DFT results

formula & system & theory & mean length of the stretching bonds [Å] \\
\hline
α-cristobalite SiO2(101) with 4.9 single silanols per nm² & band of the Hf-O stretch of OH bonded to Hf (mixed with the motion of the slab's own bonds; the highest in wavenumber of 3 such; one mode per cell) at the reacting site before the step Hf-O-H* + InMe3 → Hf-O-InMe2* + CH4 (earlier: HfCl4 binds at O-H and loses Cl as HCl, then H2O replaces the grafted group's Cl with OH, releasing HCl (three times)), 1.6 nm² cell & rev-vdW-DF2 & 1.925 \\